{"formula": "amorphous InGaZnO4", "case": "Ga atom (bonded to 5 O; 3.48 Å from the defect) at an O vacancy holding one H (charge +1; as H on metal; the missing O was bonded to 1 In, 2 Ga and 1 Zn; nearest metals Ga at 1.9 Å, Zn at 2.1 Å, In at 2.3 Å, Ga at 2.5 Å and Ga at 2.9 Å)", "xc": "HSE06 on r²SCAN geometries", "remark": "such values missed their lab check; a learned potential made the glass", "nuclear quadrupole coupling constant C_Q of ⁷¹Ga [MHz]": -13.9}
{"formula": "amorphous Ga2O3", "case": "Ga atom (bonded to 5 O; to 6 O without the defect; 2.15 Å from the defect) at an O vacancy (charge +2; the missing O was bonded to 4 Ga; nearest metals Ga at 2.1 Å, Ga at 2.2 Å, Ga at 2.3 Å, Ga at 2.4 Å and Ga at 3.3 Å)", "xc": "r2SCAN", "remark": "such values missed their lab check; a learned potential made the glass", "nuclear quadrupole coupling constant C_Q of ⁷¹Ga [MHz]": -17.3, "electric field gradient asymmetry parameter": 0.66}
{"formula": "amorphous In-Ga-Zn-O (In:Ga:Zn = 1:3:2)", "case": "Ga atom (bonded to 4 O at 1.82 to 1.99 Å), non-defective cell, melt-quench realization 5", "xc": "r²SCAN with semicore states", "remark": "such values missed their lab check; a learned potential made the glass", "nuclear quadrupole coupling constant C_Q of ⁷¹Ga [MHz]": 27.5}
{"formula": "amorphous In-Ga-Zn oxide (In:Ga:Zn = 2:3:1)", "case": "Ga atom (bonded to 4 O; 3.46 Å from the defect) at an O vacancy (charge +2; the missing O was bonded to 1 In, 2 Ga and 1 Zn; nearest metals Ga at 1.9 Å, Ga at 2.2 Å, Zn at 2.3 Å, In at 2.7 Å and Ga at 3.0 Å)", "xc": "r2SCAN", "remark": "such values missed their lab check; a learned potential made the glass", "nuclear quadrupole coupling constant C_Q of ⁷¹Ga [MHz]": -11.2, "electric field gradient asymmetry parameter": 0.36}
{"formula": "amorphous In-Ga-Zn-O (In:Ga:Zn = 3:1:1)", "case": "Ga atom (bonded to 5 O; 3.55 Å from the defect) at interstitial H (charge +1; as a hydroxyl; nearest metals In at 2.4 Å, In at 2.5 Å, In at 2.6 Å, Ga at 3.1 Å and In at 3.1 Å)", "xc": "r2SCAN", "remark": "such values missed their lab check; a learned potential made the glass", "nuclear quadrupole coupling constant C_Q of ⁷¹Ga [MHz]": 14.7, "electric field gradient asymmetry parameter": 0.49}
{"formula": "amorphous In-Ga-Zn-O (In:Ga:Zn = 4:2:3)", "case": "Ga atom (bonded to 5 O; to 4 O without the defect; 3.52 Å from the defect) at an O vacancy holding two H (charge +2; as one H on metal and a hydroxyl; the missing O was bonded to 4 In; nearest metals In at 2.1 Å, In at 2.3 Å, In at 2.6 Å, In at 2.6 Å and In at 3.3 Å)", "xc": "HSE06 on r²SCAN geometries", "remark": "such values missed their lab check; a learned potential made the glass", "nuclear quadrupole coupling constant C_Q of ⁷¹Ga [MHz]": -23.3}
{"formula": "amorphous In-Ga-Zn-O (In:Ga:Zn = 1:3:6)", "case": "Ga atom (neighbours O at 1.85, 1.92 and 1.92 Å; H at 1.56 Å; nearest metal Zn at 2.82 Å; 1.56 Å from the defect) at an O vacancy holding one H (charge -1; as H on metal; the missing O was bonded to 1 Ga and 3 Zn; nearest metals Ga at 1.7 Å, Zn at 2.0 Å, Zn at 2.7 Å, Zn at 3.1 Å and Zn at 3.2 Å)", "xc": "LAK on r²SCAN geometries", "remark": "such values missed their lab check; a learned potential made the glass; it may ionize in a larger cell; metals trap two of the electrons, and in HSE06 such forms are almost never as stable as charge +1", "nuclear quadrupole coupling constant C_Q of ⁷¹Ga [MHz]": -19.5, "electric field gradient asymmetry parameter": 0.20}
{"formula": "amorphous In-Ga-Zn oxide (In:Ga:Zn = 10:1:1)", "case": "Ga atom (bonded to 4 O; 3.94 Å from the defect) at interstitial H (charge +1; as a hydroxyl; nearest metals In at 2.5 Å, In at 2.7 Å, Ga at 2.7 Å, In at 2.8 Å and In at 2.9 Å)", "xc": "r2SCAN", "remark": "such values missed their lab check; a learned potential made the glass; includes a lasting rearrangement of the glass", "nuclear quadrupole coupling constant C_Q of ⁷¹Ga [MHz]": -11.6, "electric field gradient asymmetry parameter": 0.31}
{"formula": "Ga-Zn-O in the amorphous phase (Ga:Zn at. ratio 2:1)", "case": "Ga atom (bonded to 4 O at 1.79 to 1.91 Å), non-defective cell, melt-quench realization 1", "xc": "LAK on r²SCAN geometries", "remark": "such values missed their lab check; a learned potential made the glass", "nuclear quadrupole coupling constant C_Q of ⁷¹Ga [MHz]": 23.5}
{"formula": "Ga-Zn-O in the amorphous phase (Ga:Zn at. ratio 5:1)", "case": "Ga atom (bonded to 4 O; to 5 O without the defect; 2.27 Å from the defect) at an O vacancy (charge +2; the missing O was bonded to 3 Ga and 1 Zn; nearest metals Ga at 2.1 Å, Ga at 2.3 Å, Ga at 2.8 Å, Zn at 2.9 Å and Ga at 3.1 Å)", "xc": "r2SCAN", "remark": "such values missed their lab check; a learned potential made the glass; includes a lasting rearrangement of the glass", "nuclear quadrupole coupling constant C_Q of ⁷¹Ga [MHz]": 14.7, "electric field gradient asymmetry parameter": 0.75}
{"formula": "In-Ga-O in the amorphous phase (In:Ga at. ratio 1:1)", "case": "Ga atom (bonded to 4 O at 1.82 to 1.87 Å) (the 3rd highest in coupling of 3 such), non-defective cell, melt-quench realization 4", "xc": "r2SCAN", "remark": "such values missed their lab check; a learned potential made the glass", "nuclear quadrupole coupling constant C_Q of ⁷¹Ga [MHz]": 14.6, "electric field gradient asymmetry parameter": 0.45}